Simulation summary

According to rev-vdW-DF2, an antiparallel bilayer of GaSe-type AlSe on ZrS2 in AbC CbbC stacking (sites labeled bottom to top, uppercase for anions and lowercase for cations, strained to the same lattice parameter) (remark: not checked against measurements) has an electrostatic potential of the top vacuum region relative to the bottom one of 207.1 mV. According to HSE06-D3(BJ) on r2SCAN+rVV10 geometries, a bilayer of GaSe-type GaInSe2 (Se-Ga-In-Se from the bottom) on ZrSe2 in AbC AccA stacking (sites labeled bottom to top, uppercase for anions and lowercase for cations, strained to the same lattice parameter) (remark: not checked against measurements) has an electrostatic potential of the top vacuum region relative to the bottom one of -269.2 mV. At the optB86b-vdW level, the bilayer with ZrS$_{2}$ below and ZrSSe above, AbC AcB stacking, ZrSSe layered Se-Zr-S from the bottom (sites labeled bottom to top, uppercase for anions and lowercase for cations, strained to the same lattice parameter) (remark: not checked against measurements) shows an electrostatic potential of the top vacuum region relative to the bottom one of 80.2 mV, an interlayer shear frequency ω$_{S}$ in the rigid-layer model of 16.2 cm⁻¹ and an interlayer breathing mode frequency in the rigid-layer approximation of 37.6 cm⁻¹. According to rev-vdW-DF2, a bilayer of GaSe-type In2SSe (S-In-In-Se from the bottom) in AbbA BaaB stacking (stacking sequence read from the bottom up, capital letters denote anions) (remark: not checked against measurements) has an electrostatic potential of the top vacuum region relative to the bottom one of 385.6 mV, an interlayer shear frequency ω$_{S}$ in the rigid-layer model of 12.6 cm⁻¹ and an interlayer breathing mode frequency in the rigid-layer approximation of 25.5 cm⁻¹. According to optB86b-vdW, a bilayer of GaSe-type Ga2SeTe (Te-Ga-Ga-Se from the bottom) on SnSe2 midway between AbC AccA and AbC BaaB stacking (sites labeled bottom to top, uppercase for anions and lowercase for cations, strained to the same lattice parameter) (remark: not checked against measurements; rough, as the gap is nearly or fully closed) has an electrostatic potential of the top vacuum region relative to the bottom one of 104.5 mV. At the rev-vdW-DF2 level, a bilayer of H-MoSTe (S-Mo-Te from the bottom) midway between AbA BcB and AbA CaC stacking (stacking sequence read from the bottom up, capital letters denote anions) (remark: not checked against measurements; rough, as the gap is nearly or fully closed) shows an electrostatic potential of the top vacuum region relative to the bottom one of 2548.4 mV. At the rev-vdW-DF2 level, an antiparallel CdCl$_{2}$/HfSe$_{2}$ heterobilayer (CdCl$_{2}$ on top) in AbC CbA stacking (sites labeled bottom to top, uppercase for anions and lowercase for cations, strained to the same lattice parameter) (remark: not checked against measurements) shows an electrostatic potential of the top vacuum region relative to the bottom one of 68.6 mV. According to HSE06-D3(BJ) on r2SCAN+rVV10 geometries, a 6-layer WS$_{2}$ multilayer stacked AbA BcB CaC AbA BcB AbA from the bottom up (stacking sequence read from the bottom up, capital letters denote anions) (remark: not checked against measurements) has an electrostatic potential of the top vacuum region relative to the bottom one of -148.8 mV and an OOP 2D polarization (positive when pointing up) of -1.318 pC/m.